gaseous SeMe(tBu), name: (tert-butyl)(methyl)selenium / ωB97X-D3(BJ) / distance from the Se centre to the nearest ligand C atom: 1.934 Å / max. central atom-ligand distance d(Se-C): 1.968 Å / carbon–selenium–carbon angle: 101 deg
one Sc atom on a free-standing trigonal-prismatic (1H) MoTe₂ monolayer lacking one Te atom in the upper face and the Te atom directly beneath it / RPBE on r2SCAN+rVV10 geometries (remark: the same calculation in r2SCAN+rVV10 missed its lab check) / ΔETS for atom permeation, referenced to the gas-phase atom: -2.92 eV / transition-state energy for passing through the sheet, relative to an adatom on the pristine sheet: -1.73 eV
the reaction MoCl4* → MoCl3* + Cl* on Mo(321) precovered with 7.2 Cl per nm², 1.11 nm² cell / harmonic transition-state theory on optB88-vdW//rev-vdW-DF2 (remark: the same calculation in rev-vdW-DF2 missed its lab check on clean surfaces' barriers; the layer rearranges into a higher form than its reference, and a lower one may exist; an adsorbed state may be short-lived; it may split as it lands; the saddle has no imaginary mode on a rigid slab; the saddle is mainly another motion than the bond's breaking; may be too fast, as any rise to the separated fragments isn't counted) / 200 °C forward rate constant, log10(k/s⁻¹): 12.3 / 300 °C forward rate constant, log10(k/s⁻¹): 12.3 / 400 °C forward rate constant, log10(k/s⁻¹): 12.3
fluorinated monoclinic HfO2(-111), with 18.3 F per nm², after 4.6 exchanges per nm² of O for 2 F, one impact of a neutral 25 eV Ar atom, incident along the normal, on a line that passes 0.85 Å from F 2.1 Å below the top and 1.61 Å from Hf 2.9 Å below the top, slab at 0 K / r2SCAN molecular dynamics (remark: the total energy wasn't well conserved; one trajectory, not a mean) / max. recoil KE of any O slab atom: 1.42 eV / max. recoil KE of any Hf slab atom: 0.91 eV / max. recoil KE of any F slab atom: 7.95 eV
amorphous indium zinc oxide with an atomic In:Zn ratio of 1:5, O atom (bonded to 3 In and 1 Zn; 3.03 Å from the defect) at an O vacancy holding one H (charge +1; as H on metal; the missing O was bonded to 2 In and 2 Zn; nearest metals Zn at 1.9 Å, In at 2.2 Å, In at 2.4 Å, Zn at 2.7 Å and Zn at 3.6 Å) / LAK on r2SCAN geometries (remark: such values missed their lab check; a learned potential made the glass) / ¹⁷O C_Q: 2.19 MHz
amorphous gallium zinc oxide with an atomic Ga:Zn ratio of 1:2, O atom (bonded to 4 Zn; 3.56 Å from the defect) at interstitial H (charge -1; as a hydroxyl; nearest metals Zn at 2.4 Å, Zn at 2.4 Å, Ga at 2.5 Å, Zn at 2.9 Å and Zn at 3.1 Å) / LAK on r2SCAN geometries (remark: such values missed their lab check; a learned potential made the glass; metals trap two of the electrons, and in HSE06 such forms are almost never as stable as charge +1; includes a lasting rearrangement of the glass) / ¹⁷O C_Q: 2.35 MHz
hafnium zirconate (Pc, #7), lanthanum–titanium defect pair (La_Hf–Ti_Hf), polar orthorhombic phase, Hf and Zr in alternate (001) planes, charge 0, spin 1/2, about C1 symmetry, nucleus: Zr with 7 O at 2.03 to 2.24 Å, 3.21 Å from the atom with the most spin / PBEsol on HSE06 geometries (remark: not checked against measurements; a lower, rearranged state exists) / CQ(⁹¹Zr): -30.5 MHz
fragmentation Ta(CH₃O)₅(NH)(a) → Ta(CH₃O)₄(NH)(a) + CH₃O(a) on (101̄1)-oriented ε-TaN with nitrogen termination / harmonic transition-state theory on r2SCAN+rVV10//rev-vdW-DF2 (remark: the same calculation in rev-vdW-DF2 missed its lab check on barriers) / 200 °C forward rate constant, log10(k/s⁻¹): 11.6 / 300 °C forward rate constant, log10(k/s⁻¹): 11.8 / 400 °C forward rate constant, log10(k/s⁻¹): 11.9 / 300 °C reverse rate constant per site at unit coverages, log10(k/s⁻¹): -0.5
rock salt AlN with C on 2.08% of the anion sites and O on 2.08% of the anion sites, σ = 0, Al₄₈CN₄₆O supercell / DFT-LDA (remark: not checked against measurements) / unit-cell dimension a: 4.016 Å
O₂* → 2 O* on Cl-precovered Rh(211) (5.6 Cl/nm²), surface cell area 1.07 nm² / optB88-vdW//rev-vdW-DF2 (remark: the same calculation in rev-vdW-DF2 missed its lab check on clean surfaces' barriers; an adsorbed state may be short-lived; the saddle is mainly another motion than the bond's breaking) / transition-state energy relative to the adsorbed reactant: 0.16 eV
interstitial Cl near the interface of SiO2 on Si3N4, 2.5 Å into the amorphous SiO2 from interface 2, bonded to 1 N at charge +1, bonded to 1 Si at charge -1 / hybrid DFT (HSE06) (remark: one site in one model) / M_tot (spin) for charge state 0: 1 Bohr magnetons / IAO charge on the chlorine atom (q = 0): -0.05 e / max. Hirshfeld spin per atom (Cl, q = 0): 0.78 Bohr magnetons
a 2-atom Re cluster on bare RuAl(110), lowest form found, unreacted with the surface / RPBE (remark: the same calculation in r2SCAN+rVV10 missed its lab check) / Eb = [n E_adatom/slab − E_cluster/slab − (n − 1) E_slab]/n: 0.44 eV / E_detach (one atom to an isolated adatom): 0.88 eV / energy per atom above the bulk-metal reference: 1.74 eV / binding energy per atom relative to free atoms (positive = bound): 5.31 eV
hydroxylated (0001) surface of hexagonal La₂O₃ with 10.0 OH groups per square nanometer, band of the O-H stretch of weakly hydrogen-bonded OH bonded to Hf and two La (one mode per cell) at the reacting site before the step O-H* + O-HfCl3* → (O)2HfCl2* + HCl (earlier: HfCl4 binds at O-H and loses Cl as HCl), cell area 1.2 nm² / rev-vdW-DF2 (remark: such values missed their lab check in r2SCAN+rVV10; one of several forms of this termination) / wave number (harmonic): 3561 cm-1
h-boron nitride (P6₃/mmc, #194), boron–nitrogen defect pair (B_N–N_B), at the measured lattice, charge -1, spin 1/2, about C1 symmetry, nucleus: B with 2 N at 1.44 to 1.49 Å and 1 B at 1.60 Å, with the most spin / r2SCAN on HSE06 geometries (remark: this charge is never the stable one) / ¹¹B quadrupolar coupling constant CQ: 2.69 MHz / site spin magnetisation (Voronoi-cell integration): 0.288 electrons
a free-standing (11-20) film of 10 cation layers cut from wurtzite (P63mc) GaN, with 3 H2O taken up on each face per 29 Å² cell / PBEsol on r2SCAN+rVV10 geometries (remark: not checked against measurements; sensitive to the arrangement of H) / abs(E_vac(top face) − E_vac(bottom face)): 0.00 eV
Ge on Hf's site near the interface of monoclinic HfO2(001) on amorphous SiO2, 0.5 Å into the monoclinic HfO2 from interface 2, at a site bonded to 7 O / TASK (remark: one site in one model; the same calculation in HSE06 missed its lab check) / trap energy above the monoclinic HfO₂ valence band, 0/-2 transition: 4.01 eV